Simulation summary

Ag₂SnSbS₄ (space group P2/m, monoclinic)
functional: PBEsol
D(E) averaged from about 0.2 eV below to about 0.2 eV above E_F: 0.207 states/eV per atom

Pt3Cu2 (space group R-3m)
functional: TM
remark: doubtful: the cell isn't fully relaxed
theoretical band-gap energy: 0.00 eV